{"compound": "Bi2SbAu3F18", "space_group": "Immm, No. 71", "method": "SCAN+rVV10", "theoretical electronic band gap [eV]": 0.0}